DFT results

the surface reaction MoF6(ads) + Al(ads) → MoF5(ads) + AlF(ads) on Mo(110) was studied in harmonic transition-state theory on RPBE//rev-vdW-DF2 (remark: an adsorbed state has a lower form, perhaps behind a barrier; the barrier may be too low, as DFT didn't follow the whole path), where its log10 of the forward rate constant in s⁻¹ at 200 °C, per site at unit coverages equals 11.8, its log10 of the forward rate constant in s⁻¹ at 300 °C, per site at unit coverages equals 12.0 and its log10 of the forward rate constant in s⁻¹ at 400 °C, per site at unit coverages equals 12.1.

gaseous MoF5(NHMe) (name: pentafluoro(methylamido)molybdenum) was studied in ωB97M-V//ωB97X-D3(BJ), where its energy change of the anion on relaxation from the neutral geometry equals -0.64 eV.

The reaction 1/2 Cl2(g) → Cl(surface) on bare buckled-dimer Si(100), p(2×2) cell, following chlorine adsorption to 8.5 × 10¹⁴ cm⁻² (1.18 nm² cell) was studied in rev-vdW-DF2//r²SCAN+rVV10 (remark: r2SCAN+rVV10 missed its lab check on metals; a rebuilt layer, which a real surface needn't reach), where its mean energy change of the reaction on going from zero to this coverage equals -2.27 eV and its mean ΔE_rxn from 6.8 nm⁻² up to this coverage equals -0.90 eV.

An O atom (bonded to 1 In, 1 Ga and 1 Zn at 1.82 to 2.05 Å) (the lower in coupling of 2 such) in amorphous InGaZnO4 with a low mass density of 5.24 g cm⁻³ (defect-free, quenched sample 5) was studied in r²SCAN (remark: such values missed their lab check; a learned potential made the glass; the sign means little, as η is near 1), where its ¹⁷O quadrupolar coupling constant C_Q equals -4.18 MHz and its electric field gradient asymmetry parameter equals 0.92.

detachment of the C(CHCH3)CHCHCHCHCH ring from Ru(cyclo[C(CHCH3)CHCHCHCHCH])(CH2CHCHCH2)* on Ru(10-11), with the ring and Ru(CH2CHCHCH2) both remaining adsorbed was studied in harmonic transition-state theory on r²SCAN+rVV10//rev-vdW-DF2 (remark: the same calculation in rev-vdW-DF2 missed its lab check on barriers; a bond is so stretched that an adsorbate may be little more than its pieces; no saddle, and the path may rise further), where its log10 k_fwd (s⁻¹) at 200 °C equals 11.8, its log10 k_fwd (s⁻¹) at 300 °C equals 12.0 and its log10 k_fwd (s⁻¹) at 400 °C equals 12.1.

Within r²SCAN+rVV10, a free-standing slab model of the anatase (I41/amd) TiO2 (001) surface containing 5 cation layers (bare) (remark: not checked against measurements; the k-mesh can miss a band edge) is found to have a VBM depth below the mean vacuum level of the two faces of 6.77 eV, an electron affinity χ (two-surface average) of 4.54 eV and a calculated band-gap energy (counting any surface states) of 2.22 eV.

1L-SnTe in the SnS-type phase (at +4% strain along the armchair axis with the other axis held, uniform polarization reversal at fixed lattice, s is the path length over all atoms) was studied in r²SCAN+rVV10 (remark: not checked against measurements), where its ferroelectric displacement of the metal ions along armchair at s = 0.08 Å equals 0.29 angstrom, its ferroelectric displacement of the metal ions along armchair at s = 0.17 Å equals 0.23 angstrom, its ferroelectric displacement of the metal ions along armchair at s = 0.25 Å equals 0.17 angstrom, its ferroelectric displacement of the metal ions along armchair at s = 0.34 Å equals 0.09 angstrom and its ferroelectric displacement of the metal ions along armchair at s = 0.44 Å equals 0.00 angstrom.

Within PBE0-D3(BJ), gaseous [Mg(OMe)2]2 is found to have an electric dipole moment of 0.13 D, an E_HOMO of -6.70 eV, a calculated frontier orbital energy gap of 5.74 eV, a ZPVE of 439.2 kJ mol⁻¹, a standard molar entropy at 298 K of 591 J/(mol K) and a harmonic wavenumber of the strongest infrared band of 1276 cm^-1.